B6S [R-3m] by r²SCAN+rVV10 → magnetization M 0.00 μB per atom